Si, substitutional rhodium atom, electrically neutral, paramagnetic with 1 unpaired e⁻ by HSE06 (partly with r2SCAN force constants) + T-matrix and Boltzmann transport (remark: the same calculation in r2SCAN missed its lab check; leaves out scattering by the defect's spin or reorientation; rough, as its electronic state depends on the k-points) => defect density threshold for 10% suppression of κ_ph at T = 300 K 6.3e+17 per cm³, defect density threshold for 50% suppression of κ_ph at T = 300 K 1.9e+19 per cm³
alpha-Al2O3 (R-3c), carbon-on-aluminum substitution complexed with a fluorine-on-oxygen substitution, charge +3, spin 1/2, about C1 symmetry, nucleus: Al with 5 O at 1.81 to 2.00 Å, 2.0 Å from the atom with the most spin by r2SCAN on HSE06 geometries => quadrupole coupling constant C_Q(²⁷Al) 7.79 MHz, atomic spin population (Voronoi partitioning) -0.006 electrons